DFT-PBEsol run on SnTi₃O₈ [P4̄, No. 81] finished: formation energy per atom = -2.57 eV/atom